Q: What does GGA-PBEsol give for Cd2 I1 P3(001) surface in C2/c (11.1 Å thick film)?
A: The mean NN distance is 2.463 Å, the height difference between the highest and lowest nuclei in the film is 10.16 Å and the smallest interatomic separation is 2.160 Å.

Q: What does GGA-PBEsol give for Al1 As6 Ga3 In2(10-10) surface in P31m (6.1 Å thick film)?
A: The mean NN distance is 2.480 Å, the height difference between the highest and lowest nuclei in the film is 4.470 Å and the smallest interatomic separation is 2.428 Å.

Task: estimate the PBE+D3(BJ) result for an isolated sheet of Cl1 Mn1 P1 Zn1 in R3m (3L) (remark: not the ground state).
Answer: mean NN distance 2.355 Å, vertical height h between the lowest and highest atoms 16.56 Å and average spacing between neighboring layers 6.557 Å

Task: estimate the GGA-PBEsol result for the (110) surface of B2 IrAl in Pm-3m (10.6 Å film).
Answer: mean NN distance 2.539 Å, height difference between the highest and lowest nuclei in the film 8.713 Å and smallest interatomic separation 2.486 Å

Task: estimate the DFT-LDA result for wurtzite indium antimonide(10-10) surface (3.9 Å thick film).
Answer: mean NN distance 2.773 Å, height difference between the highest and lowest nuclei in the film 2.188 Å and smallest interatomic separation 2.773 Å

Task: estimate the GGA-PBEsol result for a thin film exposing the (001) face of CrO2 (chromium dioxide) (about 7 Å thick, with selenium in place of the outermost oxygen).
Answer: mean NN distance 1.909 Å, vertical height h between the lowest and highest atoms 8.038 Å and separation between a replacement atom and the closest atom in the rest of the thin film 2.165 Å

Q: What does GGA-PBE give for theta-tantalum nitride(11-20) surface in P-6m2 (7.4 Å thick film)?
A: The mean NN distance is 2.152 Å, the height difference between the highest and lowest nuclei in the film is 5.720 Å and the smallest interatomic separation is 2.064 Å.

Q: What does GGA-PBE give for a thin film exposing the (111) face of Mg2Sn (magnesium stannide) (about 12 Å thick, with calcium in place of the outermost magnesium)?
A: The mean NN distance is 2.970 Å, the vertical height h between the lowest and highest atoms is 10.40 Å and the separation between a replacement atom and the closest atom in the rest of the thin film is 3.043 Å.

Task: estimate the GGA-PBEsol result for a (100) slab of LaTe2 (lanthanum ditelluride) in Pma2 (15.8 Å thick film).
Answer: mean NN distance 3.170 Å, height difference between the highest and lowest nuclei in the film 13.72 Å and smallest interatomic separation 3.073 Å

Task: estimate the GGA-PBEsol result for ilmenite-type lithium niobate(0001) surface (14.2 Å thick film).
Answer: mean NN distance 1.922 Å, height difference between the highest and lowest nuclei in the film 12.45 Å and smallest interatomic separation 1.882 Å

Q: What does GGA-PBE give for Mn1 O4 Ru1(010) surface in Cmmm (6.4 Å thick film) (remark: doubtful)?
A: The mean NN distance is 1.902 Å, the height difference between the highest and lowest nuclei in the film is 5.960 Å and the smallest interatomic separation is 1.863 Å.

Q: What does r²SCAN give for wurtzite aluminum antimonide(11-20) surface (4.4 Å thick film)?
A: The mean NN distance is 2.618 Å, the height difference between the highest and lowest nuclei in the film is 2.682 Å and the smallest interatomic separation is 2.618 Å.

Q: What does GGA-PBEsol give for Fe1 Ni2 Pd2 Pt1(100) surface in C2 (8.7 Å thick film)?
A: The mean NN distance is 2.525 Å, the height difference between the highest and lowest nuclei in the film is 6.636 Å and the smallest interatomic separation is 2.465 Å.

Q: What does rev-vdW-DF2 give for an isolated sheet of Bi1 Sb1 Sn1 Te4 in R3m (2L)?
A: The mean NN distance is 3.092 Å, the vertical height h between the lowest and highest atoms is 25.21 Å and the average spacing between neighboring layers is 14.02 Å.

Q: What does GGA-PBEsol give for Al4 Ni3(001) surface in C2/m (9.1 Å thick film)?
A: The mean NN distance is 2.375 Å, the height difference between the highest and lowest nuclei in the film is 7.398 Å and the smallest interatomic separation is 2.339 Å.

Task: estimate the PBE+D3(BJ) result for an isolated sheet of ordered GaSe0.5S0.5 in P3m1 (2L).
Answer: mean NN distance 2.409 Å, vertical height h between the lowest and highest atoms 12.56 Å and average spacing between neighboring layers 7.837 Å

Q: What does DFT-LDA give for In1 Li1 O1(110) surface in P4/mmm (8.3 Å thick film)?
A: The mean NN distance is 2.059 Å, the height difference between the highest and lowest nuclei in the film is 6.686 Å and the smallest interatomic separation is 1.924 Å.

Task: estimate the GGA-PBEsol result for Nb1 Si2 Ti1(010) surface in Cmmm (9.0 Å thick film).
Answer: mean NN distance 2.573 Å, height difference between the highest and lowest nuclei in the film 6.800 Å and smallest interatomic separation 2.556 Å

Q: What does GGA-PBEsol give for Co6 Ru1(100) surface in C2/m (3.9 Å thick film)?
A: The mean NN distance is 2.360 Å, the height difference between the highest and lowest nuclei in the film is 3.050 Å and the smallest interatomic separation is 2.283 Å.

Task: estimate the GGA-PBEsol result for Ge1 Nb1 Si3 Ti1(100) surface in C2 (4.2 Å thick film).
Answer: mean NN distance 2.558 Å, height difference between the highest and lowest nuclei in the film 2.902 Å and smallest interatomic separation 2.509 Å

Task: estimate the GGA-PBEsol result for monoclinic hafnia(010) surface (5.2 Å thick film).
Answer: mean NN distance 1.969 Å, height difference between the highest and lowest nuclei in the film 4.127 Å and smallest interatomic separation 1.920 Å

Q: What does DFT-LDA give for a (10-10) film of Ru (about 9 Å thick, with Pd for the outermost Ru)?
A: The mean NN distance is 2.608 Å, the vertical height h between the lowest and highest atoms is 7.700 Å and the separation between a replacement atom and the closest atom in the rest of the thin film is 2.629 Å.

Q: What does GGA-PBE give for Cu3 Sb1 Se4(100) surface in I-42m (5.7 Å thick film)?
A: The mean NN distance is 2.377 Å, the height difference between the highest and lowest nuclei in the film is 5.665 Å and the smallest interatomic separation is 2.324 Å.

Q: What does GGA-PBE give for ordered Ta0.5Nb0.5P2(010) surface in Cm (4.9 Å thick film)?
A: The mean NN distance is 2.387 Å, the height difference between the highest and lowest nuclei in the film is 3.737 Å and the smallest interatomic separation is 2.213 Å.

Q: What does r²SCAN give for β-diplatinum silicide(10-10) surface (16.9 Å thick film)?
A: The mean NN distance is 2.411 Å, the height difference between the highest and lowest nuclei in the film is 15.15 Å and the smallest interatomic separation is 2.292 Å.

Task: estimate the GGA-PBE result for a (110) slab of MoN (molybdenum mononitride) in I4/mmm (4.0 Å thick film).
Answer: mean NN distance 1.968 Å, height difference between the highest and lowest nuclei in the film 2.107 Å and smallest interatomic separation 1.968 Å

Q: What does GGA-PBEsol give for WC-type molybdenum phosphide(11-20) surface (11.2 Å thick film)?
A: The mean NN distance is 2.408 Å, the height difference between the highest and lowest nuclei in the film is 9.894 Å and the smallest interatomic separation is 2.357 Å.

Task: estimate the GGA-PBEsol result for Ni5 Pt1(100) surface in C2/m (6.1 Å thick film).
Answer: mean NN distance 2.479 Å, height difference between the highest and lowest nuclei in the film 4.148 Å and smallest interatomic separation 2.468 Å

Q: What does GGA-PBEsol give for ordered Ba0.5Sr0.5Cl2(101) surface in P4/mmm (16.3 Å thick film)?
A: The mean NN distance is 3.024 Å, the height difference between the highest and lowest nuclei in the film is 14.49 Å and the smallest interatomic separation is 2.972 Å.

Task: estimate the rev-vdW-DF2 result for an isolated sheet of Ge1 Sb2 Se4 in R3m (1L).
Answer: mean NN distance 2.785 Å, vertical height h between the lowest and highest atoms 10.52 Å and unit-cell edge length a 3.994 Å

Q: What does r²SCAN give for Ga1 O6 Sb1 Sr2(100) surface in I4/m (11.0 Å thick film)?
A: The mean NN distance is 2.032 Å, the height difference between the highest and lowest nuclei in the film is 10.53 Å and the smallest interatomic separation is 1.797 Å.

Q: What does GGA-PBEsol give for alpha-tungsten disilicide(110) surface (6.8 Å thick film)?
A: The mean NN distance is 2.531 Å, the height difference between the highest and lowest nuclei in the film is 4.622 Å and the smallest interatomic separation is 2.499 Å.